Simulation summary

At the HSEsol level, sodium lithium copper arsenide (NaLiCuAs) (Ama2) shows an average electron effective mass of 0.37 m_0. At the r2SCAN+D3(BJ) level, a 2D slab of AgBSe2 (P-1) (1L) shows an average electron effective mass of 0.54 m_0. At the HSE06+D3 level, a 2D slab of PtOF2 (Pca2_1) (1L) shows an average electron effective mass of 1.34 m_0. At the r²SCAN level, CuAgB2S4 (I-4) shows an average electron effective mass of 0.52 m_0. According to r²SCAN, CsNa2H2F (Immm) has an average electron effective mass of 0.52 m_0. According to r²SCAN, YBi2ScO6 (P1) (remark: doubtful) has an average electron effective mass of 1.12 m_0. According to r2SCAN+D3(BJ), ordered GaTe0.5Se0.5 (P6_3mc) (remark: doubtful) has an average electron effective mass of 0.14 m_0. At the r²SCAN level, yttrium silver lead sulfide (YAgPb2S4) (P2/m) (remark: doubtful) shows an average electron effective mass of 0.38 m_0. According to r²SCAN, Rb2ZnAsH (P21/m) has an average electron effective mass of 0.40 m_0. At the GGA-PBEsol level, AgAu3Hg2O8 (P-1) shows an average electron effective mass of 1.32 m_0. At the r2SCAN+SOC level, MgHg2Te3 (Cmc21) shows an average electron effective mass of 0.06 m_0. According to r2SCAN+D3(BJ), tin platinum sulfide (Sn2PtS6) (R-3) has an average electron effective mass of 0.98 m_0. At the r²SCAN level, PbCl3 (Fm-3m) shows an average electron effective mass of 0.22 m_0. At the rev-vdW-DF2 level, Zr2O2TeS (Imma) shows an average electron effective mass of 0.41 m_0. According to HISS, a sheet of SnTeS4 (Pmn21) (2 layers) (remark: doubtful) has an average electron effective mass of 0.41 m_0. According to r²SCAN, SnGeSi4 (I-4m2) has an average electron effective mass of 0.27 m_0. At the r²SCAN level, Ag2HgGeS4 (I-4) shows an average electron effective mass of 0.12 m_0. At the r²SCAN level, strontium niobium oxide (Sr3Nb2O8) (R-3m) shows an average electron effective mass of 0.45 m_0. According to GGA-PBEsol, yttrium lutetium fluoride (YLuF6) (Fm-3m) has an average electron effective mass of 0.63 m_0. At the TASK level, a 2D slab of LaH2Cl (R-3m) (3 monolayers) shows an average electron effective mass of 1.76 m_0. According to rev-vdW-DF2, CaAgTeCl (C2/m) has an average electron effective mass of 0.25 m_0. According to GFN1-xTB (tight binding), W4SeS7 (Cm) has an average electron effective mass of 0.61 m_0. At the DFT-LDA level, Ca3SeC3 (P-6m2) shows an average electron effective mass of 1.16 m_0. At the r²SCAN level, Li2TiTeO6 (R3) (remark: doubtful) shows an average electron effective mass of 1.25 m_0.